{"formula": "tetragonal SrTiO3", "sg": "I4/mcm", "case": "Al on Ti's site next to interstitial H, charge 0, atom: Sr with 1 H at 2.40 Å and 12 O at 2.57 to 3.00 Å, 2.4 Å from the defect", "xc": "r2SCAN ΔSCF", "remark": "such values missed their lab check, which had only other elements", "Sr 3d XPS chemical shift relative to the defect-free host [eV]": -0.06, "Sr 3d BE shift due to initial-state effects, relative to the perfect lattice [eV]": -0.02, "final-state contribution to the Sr 3d core-level shift relative to the perfect crystal [eV]": -0.04}